Calculated properties

substitutional C at an inner N site in a freestanding MoSi₂N₄ monolayer | HSE06 (remark: depends on the cell's size; not checked against measurements) | formation energy when neutral (from graphite and N2 gas): 3.15 eV
bare β-Si3N4(0001), F atom (in C2F3; bonded to C; F-C 1.37 Å; one of 2 alike) of reacted hexafluorobutadiene (split into C2F3 (on N and Si), C2F2 (on N and Si) and F (on Si)), coverage 0.67 per nm² | r²SCAN+rVV10 (remark: the surface is metastable, as it has a lower form; other products may be lower) | height along the surface normal, measured from the adsorbate-free slab's topmost heavy atom: 2.2 angstrom
gas-phase dissociative ionization e⁻ + CoFCl(tmeda) → CoFCl + tmeda⁺ + 2 e⁻, tmeda: tetramethylethylenediamine | ωB97M-V//ωB97X-D3(BJ) (remark: not checked against measurements) | thermochemical reaction threshold ΔE(0 K): 9.51 eV
amorphous 2:1:2 indium-gallium-zinc oxide, O atom (bonded to 1 Ga and 3 Zn at 1.89 to 2.22 Å), defect-free, quenched sample 6 | r²SCAN with semicore states (remark: such values missed their lab check; a learned potential made the glass) | nuclear quadrupole coupling constant C_Q of ¹⁷O: -2.02 MHz
wurtzite GaN with Cr on 16.7% of the cation sites, stress-free, one quasi-random Ga40Cr8N48 cell, uniform polarization reversal through the layered hexagonal structure | GGA-PBEsol (remark: not checked against measurements) | activation barrier for ferroelectric switching: 335.0 meV per formula unit | reaction energy of polarization switching, E_final − E_initial, without dopant rearrangement: 4.3 meV per formula unit
bare (100) face of TiN, surface Ti atom (bonded to 5 N, and to Si of the adsorbate; level with the adsorbate-free surface's top heavy atom) beside the adsorbed product of the step SiH4 → SiH3* + H*, coverage 0.86 per nm² | RPBE ΔSCF on r²SCAN+rVV10 geometries (remark: its lab check passed, but had no case like this; the program warned about the relaxation's electronic state; its calibration, in a metal, may not carry over; the product may have lower forms) | BE(Ti 2p3/2) relative to the Fermi edge with single-line experimental calibration: 454.83 eV
gaseous Mo(NtBu)2(NMe2)2, name: bis(tert-butylimido)bis(dimethylamido)molybdenum | G0W0@ωB97X-D3(BJ)//ωB97X-D3(BJ) (remark: not checked against measurements) | binding energy of occupied level 13, counted from the highest, with levels of like energy grouped: 13.6 eV | binding energy of occupied level 14, counted from the highest, with levels of like energy grouped: 13.8 eV | binding energy of occupied level 15, counted from the highest, with levels of like energy grouped: 14.7 eV | binding energy of occupied level 16, counted from the highest, with levels of like energy grouped: 15.0 eV | binding energy of occupied level 17, counted from the highest, with levels of like energy grouped: 15.2 eV | binding energy of occupied level 18, counted from the highest, with levels of like energy grouped: 15.3 eV
gas-phase reaction W(CO)5(NMe3) → W(CO)5 + NMe3 | a collision-limit estimate on ωB97M(2)//PBE0-D3(BJ) (remark: not checked against measurements) | upper-bound log10 k(p→∞) at 200 °C, with k in s⁻¹: 0.6 | upper-bound log10 k(p→∞) at 300 °C, with k in s⁻¹: 3.7 | upper-bound log10 k(p→∞) at 400 °C, with k in s⁻¹: 5.9
Ru(acac)2 adsorbed on Al-terminated RuAl(100) precovered with 13.6 O per nm², 1.61 nm² cell, acac: acetylacetonate | r²SCAN+rVV10//rev-vdW-DF2 (remark: the same calculation in rev-vdW-DF2 missed its lab check on clean surfaces; the surface itself rearranges; the layer rearranges into a lower form than its reference; an adsorbed state may be short-lived; the layer has a lower arrangement that the search missed; the search may have missed a lower arrangement of the layer; may include a further rebuilding of the surface; the clean surface was searched harder than the layer) | shift in adsorption energy vs. the clean surface (positive if weaker): 3.51 eV
Ni₂Al₃ (P3̄m1), free-standing wire, 1.19 nm across and running along [0001],, 40 atoms per repeat, as Al24Ni16 | r²SCAN | average relaxation-induced bond strain with respect to the ideal as-cut geometry: -0.9 % | greatest width of the nanowire between atomic centres: 11.3 angstrom
mixed H/I-terminated Si(110), made from the one-H-per-top-Si-atom surface by replacing 7.2 H per nm² with I, 1.25 nm² cell | r²SCAN+rVV10 (remark: a rebuilt layer, which a real surface needn't reach; from a provisional projection) | ⟨ICOHP⟩ of I–Si bonds, added I bound to 1 Si: -5.48 eV | avg. I-Si bond order from ICOBI, added I on 1 Si: 0.95
an extra B atom in amorphous W50Si20N30, relaxed from the largest voids, mean over sites | RPBE on r²SCAN geometries (remark: the same calculation in r2SCAN missed its lab check; a learned potential made the glass; the glass settled further at some sites; some hops end in hardly any well; single hops understate the barrier to diffusion) | single-hop diffusion barrier, easiest hop: 0.93 eV | E_sol at the saddle point of the easiest hop, referenced to bulk B: 1.10 eV